First-principles data

Task: estimate the rVV10 result for W2VSe4Te2 (P3m1, No. 156) (with the lattice vectors of TaW2Se4Te2).
Answer: net moment 0.11 μB per atom

Task: estimate the r2SCAN+rVV10 result for BiMnO3 (R3) (remark: not the ground state).
Answer: volume 12.1 Å³ per atom